Relaxed structures from a DFT study of Bi on In's site in InP (F-43m)

They can include metastable forms and reference structures, such as a clean host or a free molecule. Learned potentials proposed many of the starting structures, and made any amorphous part.

A periodic cell (BiIn127P128, charge +2), relaxed in r2SCAN:
256
Lattice="-11.8135 11.8135 11.8135 11.8135 -11.8135 11.8135 11.8135 11.8135 -11.8135" pbc="T T T"
In 11.759 8.815 -8.815
In 8.815 11.759 -8.815
P 7.38 7.38 -7.38
P 13.299 7.383 -7.383
P 10.335 10.335 -7.36
P 7.383 13.3 -7.383
In 5.901 5.902 -5.902
In 11.808 5.902 -5.902
In 8.845 8.845 -5.885
In 5.902 11.808 -5.902
P 7.384 4.43 -4.43
P 13.291 4.432 -4.432
P 4.429 7.384 -4.43
P 10.338 7.381 -4.425
P 7.38 10.339 -4.425
P 4.431 13.292 -4.432
In 5.92 2.952 -2.952
In 11.812 2.955 -2.955
In 17.698 2.968 -2.968
In 2.951 5.92 -2.952
In 14.762 5.91 -2.954
In 2.955 11.813 -2.955
In 5.91 14.762 -2.954
In 2.968 17.699 -2.968
In 8.859 5.903 -2.949
In 5.903 8.86 -2.949
In 11.81 8.858 -2.944
In 8.858 11.811 -2.944
P 1.519 1.52 -1.52
P 7.393 1.478 -1.478
P 13.287 1.478 -1.478
P 19.173 1.479 -1.479
P 4.43 4.43 -1.486
P 10.339 4.43 -1.477
P 16.238 4.433 -1.475
P 1.478 7.393 -1.478
P 7.381 7.382 -1.479
P 13.29 7.383 -1.474
P 4.43 10.339 -1.477
P 10.335 10.336 -1.474
P 1.477 13.287 -1.478
P 7.383 13.291 -1.475
P 4.432 16.239 -1.475
P 1.478 19.173 -1.479
Bi 0 0 0
In 5.936 0 0
In 11.813 0 0
In 17.69 0 0
In 8.869 2.955 0.002
In 14.757 2.955 -0.003
In -0.001 5.937 0
In 5.911 5.911 0.005
In 11.813 5.907 0
In 2.955 8.869 0.002
In 8.858 8.858 0.001
In -0.001 11.814 0
In 5.906 11.814 0
In 2.955 14.758 -0.003
In -0.001 17.691 0
In 2.998 2.998 0.054
P 1.519 -1.52 1.52
P 7.393 -1.478 1.478
P 13.287 -1.478 1.478
P 19.173 -1.478 1.478
P -1.52 1.52 1.52
P 4.453 1.478 1.478
P 10.339 1.478 1.478
P 16.233 1.478 1.478
P 7.388 4.433 1.475
P 13.287 4.43 1.477
P 1.478 4.454 1.478
P -1.479 7.393 1.478
P 4.432 7.388 1.475
P 10.336 7.383 1.474
P 1.477 10.34 1.478
P 7.383 10.337 1.474
P -1.478 13.287 1.478
P 4.43 13.288 1.477
P 1.478 16.234 1.478
P -1.479 19.173 1.478
In 14.767 5.903 2.949
In 11.816 8.858 2.944
In 8.858 11.816 2.944
In 5.903 14.767 2.949
In 5.92 -2.952 2.952
In 11.812 -2.955 2.955
In 17.698 -2.968 2.968
In 8.869 0.003 2.955
In 14.757 -0.002 2.955
In 2.998 0.055 2.998
In 0.054 2.998 2.998
In 5.928 2.968 2.968
In 11.814 2.955 2.955
In 17.706 2.952 2.952
In -2.952 5.92 2.952
In 2.968 5.929 2.968
In 8.864 5.91 2.953
In 0.002 8.87 2.955
In 5.91 8.865 2.953
In -2.956 11.813 2.955
In 2.955 11.814 2.955
In -0.003 14.758 2.955
In -2.969 17.699 2.968
In 2.951 17.707 2.952
P 7.384 -4.43 4.43
P 13.291 -4.432 4.432
P 4.43 -1.486 4.43
P 10.339 -1.477 4.43
P 16.238 -1.475 4.433
P 7.388 1.475 4.433
P 13.287 1.477 4.43
P -1.487 4.43 4.43
P 4.433 4.433 4.433
P 10.334 4.432 4.432
P 16.242 4.43 4.43
P -4.431 7.384 4.43
P 1.474 7.388 4.433
P 7.383 7.384 4.429
P 13.288 7.381 4.425
P -1.478 10.339 4.43
P 4.431 10.335 4.432
P 10.335 10.335 4.42
P -4.432 13.292 4.432
P 1.476 13.288 4.43
P 7.38 13.288 4.425
P -1.475 16.239 4.433
P 4.43 16.243 4.43
P 1.478 1.479 4.454
In 5.901 -5.902 5.902
In 11.808 -5.902 5.902
In 2.951 -2.952 5.92
In 14.762 -2.954 5.91
In 8.859 -2.949 5.903
In -0.001 0 5.937
In 5.911 0.005 5.911
In 11.813 0 5.907
In 14.767 2.949 5.903
In -2.952 2.952 5.92
In 2.968 2.968 5.929
In 8.864 2.954 5.91
In -5.903 5.902 5.902
In 0.005 5.911 5.911
In 5.911 5.912 5.911
In 11.818 5.902 5.902
In -2.949 8.86 5.903
In 2.953 8.865 5.91
In 8.861 8.862 5.893
In -5.903 11.808 5.902
In -0.001 11.814 5.907
In 5.902 11.819 5.902
In -2.954 14.762 5.91
In 2.948 14.767 5.903
P 7.38 -7.38 7.38
P 13.299 -7.383 7.383
P 4.43 -4.43 7.384
P 10.338 -4.425 7.381
P 1.478 -1.478 7.393
P 7.381 -1.478 7.382
P 13.29 -1.474 7.383
P -1.479 1.478 7.393
P 4.432 1.475 7.388
P 10.336 1.474 7.383
P -4.431 4.43 7.384
P 1.474 4.433 7.388
P 7.383 4.429 7.383
P 13.288 4.425 7.381
P -7.381 7.38 7.38
P -1.479 7.382 7.382
P 4.429 7.384 7.383
P 10.327 7.383 7.383
P -4.426 10.339 7.381
P 1.474 10.337 7.383
P 7.383 10.327 7.383
P -7.384 13.3 7.383
P -1.475 13.291 7.383
P 4.425 13.288 7.381
In 11.759 -8.815 8.815
In 8.845 -5.885 8.845
In -5.886 8.845 8.845
In 11.867 8.815 8.815
In -8.816 11.759 8.815
In 8.815 11.868 8.815
In 5.903 -2.949 8.86
In 11.81 -2.944 8.858
In 2.955 0.003 8.869
In 8.858 0.001 8.858
In 11.816 2.944 8.858
In 0.002 2.955 8.869
In 5.91 2.954 8.865
In -2.949 5.903 8.86
In 2.953 5.91 8.865
In 8.861 5.893 8.862
In 0 8.858 8.858
In 5.893 8.862 8.862
In -2.945 11.811 8.858
In 2.944 11.816 8.858
P 10.335 -7.36 10.335
P 7.38 -4.425 10.339
P 4.43 -1.477 10.339
P 10.335 -1.474 10.336
P 1.477 1.478 10.34
P 7.383 1.474 10.336
P -1.478 4.431 10.339
P 4.431 4.432 10.335
P 10.335 4.42 10.335
P -4.426 7.381 10.339
P 1.474 7.383 10.336
P 7.383 7.383 10.327
P -7.36 10.335 10.335
P -1.474 10.336 10.336
P 4.42 10.335 10.335
P 10.293 10.294 10.294
In 8.815 -8.815 11.759
In 5.902 -5.902 11.808
In 2.955 -2.955 11.813
In 8.858 -2.944 11.811
In -0.001 0 11.813
In 5.906 0 11.813
In 8.858 2.944 11.816
In -2.956 2.955 11.813
In 2.955 2.955 11.814
In -5.903 5.902 11.808
In -0.001 5.907 11.813
In 5.902 5.902 11.819
In -8.816 8.815 11.759
In -2.945 8.858 11.811
In 2.944 8.858 11.816
In 8.815 8.815 11.868
P 7.383 -7.383 13.3
P 4.431 -4.432 13.292
P 1.477 -1.478 13.287
P 7.383 -1.474 13.29
P -1.478 1.478 13.287
P 4.43 1.477 13.288
P -4.432 4.432 13.292
P 1.476 4.43 13.288
P 7.38 4.425 13.288
P -7.384 7.383 13.3
P -1.475 7.383 13.29
P 4.425 7.381 13.288
In 5.91 -2.954 14.762
In 2.955 -0.002 14.757
In 5.903 2.949 14.767
In -0.003 2.955 14.757
In -2.954 5.91 14.762
In 2.948 5.903 14.767
P 4.432 -1.475 16.239
P 1.478 1.478 16.234
P -1.475 4.433 16.239
P 4.43 4.43 16.243
In 2.968 -2.968 17.698
In -0.001 0 17.69
In -2.969 2.968 17.698
In 2.951 2.952 17.707
P 1.478 -1.478 19.173
P -1.479 1.478 19.173

A periodic cell (BiIn127P128, charge +1, net moment 1 μB), relaxed in r2SCAN:
256
Lattice="-11.8135 11.8135 11.8135 11.8135 -11.8135 11.8135 11.8135 11.8135 -11.8135" pbc="T T T"
In 11.786 8.817 -8.817
In 8.817 11.786 -8.817
P 7.382 7.382 -7.382
P 13.298 7.368 -7.368
P 10.335 10.335 -7.371
P 7.368 13.298 -7.368
In 5.904 5.905 -5.905
In 11.81 5.895 -5.895
In 8.852 8.852 -5.895
In 5.895 11.81 -5.895
P 7.386 4.432 -4.432
P 13.291 4.425 -4.425
P 4.431 7.387 -4.432
P 10.338 7.382 -4.427
P 7.381 10.338 -4.427
P 4.424 13.292 -4.425
In 5.916 2.955 -2.954
In 11.812 2.951 -2.95
In 17.708 2.961 -2.961
In 2.954 5.917 -2.954
In 8.861 5.906 -2.95
In 14.764 5.908 -2.952
In 5.905 8.861 -2.95
In 2.95 11.812 -2.95
In 5.907 14.764 -2.952
In 2.961 17.708 -2.961
In 11.812 8.859 -2.949
In 8.858 11.812 -2.949
P 1.561 1.561 -1.561
P 7.387 1.478 -1.478
P 13.289 1.476 -1.476
P 19.184 1.478 -1.478
P 4.444 4.445 -1.485
P 10.337 4.43 -1.476
P 16.24 4.432 -1.475
P 1.477 7.388 -1.478
P 7.388 7.389 -1.478
P 13.289 7.384 -1.476
P 4.429 10.338 -1.476
P 10.337 10.338 -1.476
P 1.475 13.29 -1.476
P 7.383 13.29 -1.476
P 4.431 16.241 -1.475
P 1.478 19.184 -1.478
Bi -0.001 0 0.001
In 5.922 0 0
In 11.813 0 0
In 17.704 0 0
In 2.996 2.996 0.028
In 8.864 2.955 0.001
In 14.762 2.955 -0.001
In -0.001 5.922 0
In 5.918 5.918 0.003
In 11.813 5.907 0
In 2.954 8.864 0.001
In 8.862 8.863 0.001
In -0.001 11.814 0
In 5.906 11.814 0
In 2.954 14.763 -0.001
In -0.001 17.705 0
P 7.387 -1.478 1.478
P 13.289 -1.476 1.476
P 19.184 -1.478 1.478
P 4.442 1.478 1.478
P 10.337 1.476 1.476
P 16.239 1.478 1.478
P 1.478 4.443 1.478
P 7.386 4.432 1.476
P 13.289 4.43 1.476
P -1.478 7.388 1.478
P 4.431 7.386 1.476
P 10.337 7.384 1.476
P 1.475 10.337 1.476
P 7.383 10.337 1.476
P -1.476 13.29 1.476
P 4.429 13.289 1.476
P 1.477 16.239 1.478
P -1.479 19.184 1.478
P 1.561 -1.562 1.562
P -1.562 1.562 1.562
In 11.814 8.859 2.949
In 8.858 11.815 2.949
In 5.916 -2.955 2.955
In 11.812 -2.951 2.951
In 17.708 -2.961 2.961
In 2.996 0.027 2.996
In 8.864 0.001 2.955
In 14.762 -0.001 2.955
In 0.027 2.996 2.996
In 5.918 2.961 2.961
In 11.814 2.951 2.951
In 17.71 2.955 2.955
In -2.955 5.917 2.955
In 2.961 5.919 2.962
In 8.862 5.908 2.953
In 14.765 5.906 2.951
In 0.001 8.864 2.955
In 5.907 8.863 2.953
In -2.951 11.812 2.951
In 2.95 11.815 2.951
In -0.002 14.763 2.955
In 5.905 14.766 2.951
In -2.962 17.708 2.961
In 2.954 17.71 2.955
P 7.386 -4.432 4.432
P 13.291 -4.425 4.425
P 4.445 -1.485 4.445
P 10.337 -1.476 4.43
P 16.24 -1.475 4.432
P 1.478 1.478 4.443
P 7.386 1.475 4.432
P 13.289 1.476 4.43
P -1.485 4.445 4.445
P 4.431 4.431 4.431
P 10.335 4.425 4.425
P 16.24 4.432 4.432
P -4.432 7.387 4.432
P 1.475 7.386 4.432
P 7.381 7.382 4.427
P 13.288 7.382 4.427
P -1.477 10.338 4.43
P 4.424 10.335 4.425
P 10.335 10.336 4.426
P -4.426 13.292 4.425
P 1.476 13.289 4.43
P 7.381 13.289 4.427
P -1.476 16.241 4.432
P 4.431 16.24 4.432
In 5.904 -5.905 5.905
In 11.81 -5.895 5.895
In 2.954 -2.955 5.917
In 8.861 -2.951 5.906
In 14.764 -2.952 5.908
In -0.001 0 5.922
In 5.918 0.003 5.918
In 11.813 0 5.907
In -2.955 2.954 5.917
In 2.961 2.961 5.919
In 8.862 2.952 5.908
In 14.765 2.951 5.906
In -5.906 5.905 5.905
In 0.002 5.918 5.918
In 5.908 5.908 5.909
In 11.816 5.895 5.895
In -2.951 8.861 5.906
In 2.952 8.863 5.908
In 8.858 8.859 5.897
In -5.896 11.811 5.896
In -0.001 11.814 5.907
In 5.895 11.817 5.895
In -2.953 14.764 5.908
In 2.95 14.766 5.906
P 7.382 -7.382 7.383
P 13.298 -7.369 7.369
P 4.431 -4.432 7.387
P 10.338 -4.427 7.382
P 1.477 -1.478 7.388
P 7.388 -1.478 7.389
P 13.289 -1.476 7.384
P -1.478 1.478 7.388
P 4.431 1.475 7.386
P 10.337 1.476 7.384
P -4.432 4.432 7.387
P 1.475 4.432 7.386
P 7.381 4.427 7.382
P 13.288 4.427 7.382
P -7.383 7.382 7.383
P -1.479 7.389 7.389
P 4.426 7.382 7.382
P 10.328 7.368 7.369
P -4.428 10.338 7.382
P 1.475 10.337 7.384
P 7.368 10.329 7.369
P -7.369 13.298 7.369
P -1.476 13.29 7.384
P 4.427 13.289 7.382
In 11.785 -8.817 8.817
In 11.84 8.817 8.817
In -8.818 11.786 8.817
In 8.817 11.841 8.817
In 8.852 -5.895 8.852
In 5.905 -2.951 8.861
In 11.812 -2.949 8.859
In 2.954 0.001 8.864
In 8.862 0.001 8.863
In 11.814 2.949 8.859
In 0.001 2.954 8.864
In 5.907 2.952 8.863
In -2.951 5.906 8.861
In 2.952 5.908 8.863
In 8.858 5.897 8.859
In -5.895 8.852 8.852
In 0.001 8.863 8.863
In 5.896 8.859 8.859
In -2.95 11.812 8.859
In 2.949 11.815 8.859
P 10.335 -7.371 10.336
P 7.381 -4.427 10.338
P 4.429 -1.476 10.338
P 10.337 -1.476 10.338
P 1.475 1.476 10.337
P 7.383 1.476 10.337
P -1.477 4.43 10.338
P 4.424 4.425 10.335
P 10.335 4.426 10.336
P -4.428 7.382 10.338
P 1.475 7.384 10.337
P 7.368 7.368 10.329
P -7.371 10.335 10.336
P -1.477 10.338 10.338
P 4.425 10.336 10.336
P 10.251 10.252 10.252
In 8.817 -8.817 11.786
In 5.895 -5.895 11.811
In 2.95 -2.95 11.813
In 8.858 -2.949 11.813
In -0.001 0 11.814
In 5.906 0 11.814
In 8.858 2.949 11.815
In -2.951 2.95 11.813
In 2.95 2.95 11.815
In -5.896 5.895 11.811
In -0.001 5.907 11.814
In 5.895 5.895 11.817
In -8.818 8.817 11.786
In 8.817 8.817 11.841
In -2.95 8.859 11.812
In 2.949 8.859 11.815
P 7.368 -7.368 13.298
P 4.424 -4.425 13.292
P 1.475 -1.476 13.29
P 7.383 -1.476 13.29
P -1.476 1.476 13.29
P 4.429 1.476 13.289
P -4.426 4.425 13.292
P 1.476 4.43 13.289
P 7.381 4.427 13.289
P -7.369 7.368 13.298
P -1.476 7.384 13.29
P 4.427 7.382 13.289
In 5.907 -2.952 14.764
In 2.954 -0.001 14.763
In -0.002 2.954 14.763
In 5.905 2.951 14.766
In -2.953 5.908 14.764
In 2.95 5.906 14.766
P 4.431 -1.475 16.241
P 1.477 1.478 16.239
P -1.476 4.432 16.241
P 4.431 4.432 16.241
In 2.961 -2.961 17.708
In -0.001 0 17.705
In -2.962 2.961 17.708
In 2.954 2.955 17.71
P 1.478 -1.478 19.184
P -1.479 1.478 19.184

A periodic cell (BiIn127P128), relaxed in r2SCAN:
256
Lattice="-11.8135 11.8135 11.8135 11.8135 -11.8135 11.8135 11.8135 11.8135 -11.8135" pbc="T T T"
In 11.813 8.82 -8.82
In 8.819 11.813 -8.82
P 7.384 7.384 -7.384
P 13.296 7.354 -7.354
P 10.335 10.336 -7.381
P 7.353 13.297 -7.354
In 5.907 5.908 -5.908
In 11.812 5.888 -5.888
In 8.858 8.859 -5.904
In 5.887 11.813 -5.888
P 7.388 4.433 -4.433
P 13.291 4.418 -4.418
P 4.433 7.389 -4.433
P 10.337 7.383 -4.429
P 7.382 10.337 -4.429
P 4.417 13.292 -4.418
In 5.912 2.957 -2.957
In 17.717 2.955 -2.954
In 2.957 5.913 -2.957
In 8.862 5.908 -2.952
In 14.765 5.905 -2.951
In 5.908 8.862 -2.952
In 11.813 8.86 -2.954
In 8.859 11.814 -2.954
In 5.905 14.766 -2.951
In 2.954 17.717 -2.954
In 11.812 2.946 -2.946
In 2.945 11.812 -2.945
P 1.591 1.592 -1.592
P 7.382 1.478 -1.477
P 13.292 1.473 -1.473
P 19.195 1.478 -1.477
P 10.336 4.429 -1.475
P 16.242 4.431 -1.476
P 4.459 4.46 -1.483
P 1.477 7.383 -1.477
P 7.395 7.396 -1.478
P 13.288 7.384 -1.477
P 4.429 10.337 -1.475
P 10.34 10.34 -1.479
P 1.473 13.293 -1.473
P 7.384 13.289 -1.477
P 4.43 16.243 -1.476
P 1.477 19.195 -1.477
Bi -0.001 0 0
In 5.908 0 0
In 11.813 0 0
In 17.718 0 0
In 2.993 2.994 0.001
In 8.859 2.954 0
In 14.767 2.954 0.001
In -0.001 5.909 0
In 5.925 5.925 0.001
In 11.813 5.907 0
In 2.953 8.859 0
In 8.867 8.868 0.002
In -0.001 11.814 0
In 5.906 11.814 0
In 2.953 14.768 0.001
In -0.001 17.719 0
P 7.382 -1.478 1.478
P 13.292 -1.473 1.473
P 19.195 -1.478 1.478
P 4.431 1.478 1.478
P 10.334 1.473 1.473
P 16.244 1.478 1.478
P 1.477 4.432 1.478
P 7.384 4.431 1.476
P 13.29 4.429 1.476
P -1.478 7.383 1.478
P 4.43 7.384 1.476
P 10.337 7.384 1.477
P 1.473 10.334 1.473
P 7.384 10.338 1.477
P -1.474 13.293 1.473
P 4.429 13.291 1.476
P 1.477 16.245 1.478
P -1.478 19.195 1.478
P 1.592 -1.592 1.592
P -1.593 1.593 1.593
In 11.812 -2.946 2.946
In 11.814 2.946 2.946
In -2.946 11.812 2.946
In 2.945 11.815 2.946
In 5.912 -2.957 2.958
In 17.717 -2.955 2.955
In 2.993 0 2.994
In 8.858 0 2.954
In 14.767 0 2.954
In 0 2.994 2.994
In 5.909 2.955 2.955
In 17.714 2.957 2.958
In -2.958 5.913 2.958
In 2.954 5.91 2.955
In 8.861 5.905 2.952
In 14.764 5.908 2.953
In -0.001 8.859 2.954
In 5.905 8.861 2.952
In 11.813 8.86 2.955
In 8.859 11.813 2.955
In 0 14.768 2.954
In 5.907 14.765 2.953
In -2.955 17.718 2.955
In 2.957 17.714 2.958
P 7.388 -4.433 4.434
P 13.291 -4.418 4.418
P 10.336 -1.476 4.43
P 16.242 -1.476 4.431
P 1.477 1.478 4.432
P 7.384 1.476 4.431
P 13.29 1.476 4.43
P 4.429 4.429 4.429
P 10.335 4.418 4.418
P 16.238 4.433 4.434
P -4.434 7.389 4.434
P 1.475 7.384 4.431
P 7.38 7.38 4.425
P 13.289 7.383 4.429
P -1.476 10.337 4.43
P 4.417 10.336 4.418
P 10.335 10.336 4.431
P -4.418 13.292 4.418
P 1.475 13.291 4.43
P 7.382 13.29 4.429
P -1.477 16.243 4.431
P 4.433 16.238 4.434
P 4.459 -1.483 4.46
P -1.484 4.46 4.46
In 5.907 -5.908 5.908
In 11.812 -5.888 5.888
In 2.957 -2.957 5.913
In 8.862 -2.952 5.908
In 14.765 -2.951 5.906
In -0.001 0 5.909
In 5.925 0.001 5.926
In 11.813 0 5.907
In -2.958 2.957 5.913
In 2.954 2.955 5.91
In 8.861 2.951 5.906
In 14.764 2.952 5.908
In -5.909 5.908 5.908
In 0 5.926 5.926
In 5.905 5.906 5.906
In 11.814 5.888 5.888
In -2.953 8.862 5.908
In 2.951 8.861 5.906
In 8.856 8.856 5.901
In -5.889 11.813 5.888
In -0.001 11.814 5.907
In 5.887 11.814 5.888
In -2.952 14.766 5.906
In 2.952 14.765 5.908
P 7.384 -7.384 7.385
P 13.296 -7.354 7.354
P 4.433 -4.433 7.389
P 10.337 -4.429 7.383
P 1.477 -1.478 7.383
P 7.395 -1.478 7.396
P 13.288 -1.477 7.384
P -1.478 1.478 7.383
P 4.43 1.476 7.385
P 10.337 1.477 7.384
P -4.434 4.433 7.389
P 1.476 4.431 7.385
P 7.38 4.425 7.38
P 13.289 4.429 7.383
P -7.385 7.384 7.385
P -1.479 7.396 7.396
P 4.424 7.38 7.38
P 10.329 7.354 7.354
P -4.43 10.337 7.383
P 1.476 10.338 7.384
P 7.353 10.33 7.354
P -7.355 13.297 7.354
P -1.478 13.289 7.384
P 4.429 13.29 7.383
In 11.812 -8.82 8.82
In 11.813 8.82 8.82
In -8.82 11.813 8.82
In 8.819 11.814 8.82
In 8.858 -5.904 8.859
In 5.907 -2.952 8.862
In 11.813 -2.954 8.86
In 2.953 0 8.859
In 8.867 0.001 8.868
In -0.001 2.954 8.859
In 5.905 2.951 8.861
In 11.813 2.954 8.86
In -2.953 5.908 8.862
In 2.951 5.905 8.861
In 8.856 5.901 8.856
In -5.904 8.859 8.859
In 0.001 8.868 8.868
In 5.9 8.856 8.856
In -2.955 11.814 8.86
In 2.954 11.813 8.86
P 10.221 10.221 10.221
P 10.335 -7.382 10.336
P 7.382 -4.429 10.338
P 4.429 -1.476 10.337
P 10.34 -1.479 10.341
P 1.473 1.473 10.335
P 7.384 1.477 10.338
P -1.476 4.429 10.337
P 4.417 4.418 10.336
P 10.335 4.431 10.336
P -4.43 7.383 10.338
P 1.476 7.384 10.338
P 7.353 7.354 10.33
P -7.382 10.336 10.336
P -1.48 10.34 10.341
P 4.43 10.336 10.336
In 8.819 -8.82 11.813
In 5.887 -5.888 11.813
In 8.859 -2.954 11.814
In 2.945 -2.946 11.812
In -0.001 0 11.814
In 5.906 0 11.814
In -2.946 2.946 11.812
In 2.945 2.946 11.815
In 8.859 2.954 11.814
In -5.889 5.888 11.813
In -0.001 5.907 11.814
In 5.887 5.888 11.815
In -8.82 8.82 11.813
In 8.819 8.82 11.814
In -2.955 8.86 11.814
In 2.954 8.86 11.814
P 7.353 -7.354 13.297
P 4.417 -4.418 13.292
P 1.473 -1.473 13.293
P 7.384 -1.477 13.289
P -1.474 1.473 13.293
P 4.429 1.476 13.291
P -4.418 4.418 13.292
P 1.475 4.429 13.291
P 7.382 4.429 13.29
P -7.354 7.354 13.297
P -1.478 7.384 13.289
P 4.429 7.383 13.29
In 5.905 -2.951 14.766
In 2.953 0 14.768
In 0 2.954 14.768
In 5.907 2.952 14.765
In -2.952 5.905 14.766
In 2.952 5.908 14.765
P 4.43 -1.476 16.243
P 1.477 1.478 16.245
P -1.477 4.431 16.243
P 4.433 4.433 16.239
In 2.954 -2.955 17.718
In -0.001 0 17.719
In -2.955 2.955 17.718
In 2.957 2.957 17.715
P 1.477 -1.478 19.195
P -1.478 1.478 19.195
